According to r2SCAN + spin-orbit coupling, MnRh4In3 (P4/mmm, tetragonal) has an orbital magnetic moment of manganese with spins along c of 0.020 Bohr magnetons, an orbital magnetic moment of rhodium with spins along c of 0.004 Bohr magnetons and a Mn orbital moment for magnetization along the a axis of 0.019 Bohr magnetons.

At the r2SCAN with HSE06 band edges level, Nb_{Hf} in cesium hexafluorohafnate (P-3m1, trigonal) shows an E_ZPL (hole capture, initial charge 0) of 5.81 eV.